According to DFT (PBEsol), barium substituting for potassium in tetragonal KMgP (space group P4/nmm, No. 129) (1 of 8 replaced) has a substitution energy E_sub of 0.27 eV.

At the optB88-vdW level, bismuth substituting for antimony in aurostibite (AuSb2) (1 of 16 replaced) (remark: doubtful: it includes the strain energy of another functional's geometry) shows a substitution energy E_sub of 0.04 eV.

At the DFT (PBEsol) level, selenium substituting for nitrogen in trigonal HfZrCN (space group P3m1, No. 156) (1 of 9 replaced) (remark: doubtful: it includes the strain energy of another functional's geometry) shows a substitution energy E_sub of 4.05 eV.

According to RPBE, selenium substituting for nitrogen in zincblende GaN (1 of 16 replaced) (remark: doubtful) has a substitution energy E_sub of 1.99 eV.